PBEsol gives Ti4CdAg [P4/mmm] a ρ of 6.657 g/cc, a mean nearest-neighbor separation of 2.801 Å, a unit-cell parameter a of 2.845 Å, a lattice constant c of 12.69 Å and a Cd-site bond length averaged over the 12 nearest neighbours of 3.003 Å. r2SCAN gives TaSi₃Ge₄ [R3m] a ρ of 5.205 g/cc, a mean nearest-neighbor separation of 2.417 Å, a unit-cell parameter a of 3.907 Å, a lattice constant c of 40.23 Å and a Ta-site bond length averaged over the 4 nearest neighbours of 2.542 Å. r2SCAN gives CuTaAl₆ [P4/mmm] a ρ of 5.542 g/cc, a mean nearest-neighbor separation of 2.746 Å, a unit-cell parameter a of 3.883 Å, a lattice constant c of 8.076 Å and a Cu-site bond length averaged over the 12 nearest neighbours of 2.752 Å. PBEsol predicts that RbNa2CuSe2 [I4mm] has a ρ of 3.247 g/cc, a mean nearest-neighbor separation of 2.648 Å, a unit-cell parameter a of 4.975 Å, a lattice constant c of 14.59 Å and a Na-site bond length averaged over the 4 nearest neighbours of 2.872 Å. r2SCAN gives SrAu₂GeSn [Imm2] a ρ of 9.685 g/cc, a mean nearest-neighbor separation of 2.763 Å, a unit-cell parameter a of 4.322 Å, a b-axis lattice constant of 4.499 Å, a lattice constant c of 11.87 Å and a Ge-site bond length averaged over the 5 nearest neighbours of 2.680 Å. r2SCAN gives Ba₃SiSe₃SO [Cm] a ρ of 4.443 g/cc, a mean nearest-neighbor separation of 2.379 Å, a unit-cell parameter a of 8.828 Å, a b-axis lattice constant of 9.646 Å, a lattice constant c of 6.417 Å and a conventional-cell β of 97.31 degrees. r2SCAN predicts that HfTiIr₂Zn₂Ga₂ [P4̄m2] has a ρ of 12.17 g/cc, a mean nearest-neighbor separation of 2.667 Å, a unit-cell parameter a of 4.218 Å, a lattice constant c of 6.759 Å and a Zn-site bond length averaged over the 13 nearest neighbours of 2.828 Å. r2SCAN predicts that Ta₂Fe₂Ir₃Rh [Fmmm] has a ρ of 16.61 g/cc, a mean nearest-neighbor separation of 2.704 Å, a unit-cell parameter a of 7.398 Å, a b-axis lattice constant of 7.891 Å, a lattice constant c of 7.896 Å and a Fe-site bond length averaged over the 12 nearest neighbours of 2.733 Å. r2SCAN predicts that Cu₂PbSeTe₂ [Cmc2₁] has a ρ of 6.584 g/cc, a mean nearest-neighbor separation of 2.519 Å, a unit-cell parameter a of 12.91 Å, a b-axis lattice constant of 7.330 Å, a lattice constant c of 7.128 Å and a Pb-site bond length averaged over the 4 nearest neighbours of 2.922 Å. HSE06 gives SrCuP [F-43m] a ρ of 4.266 g/cc, a mean nearest-neighbor separation of 2.845 Å, a unit-cell parameter a of 6.570 Å and a Sr-site bond length averaged over the 4 nearest neighbours of 2.845 Å. HSE06 gives Mg₄MoTeO₁₀ [Amm2] a ρ of 4.174 g/cc, a mean nearest-neighbor separation of 1.917 Å, a unit-cell parameter a of 9.896 Å, a b-axis lattice constant of 3.832 Å, a lattice constant c of 10.09 Å and a mean interatomic distance between tellurium and its 6 nearest neighbouring atoms of 1.915 Å. r2SCAN predicts that Hg4LaCd [P4/mmm] has a ρ of 11.60 g/cc, a mean nearest-neighbor separation of 3.152 Å, a unit-cell parameter a of 3.864 Å and a lattice constant c of 10.11 Å.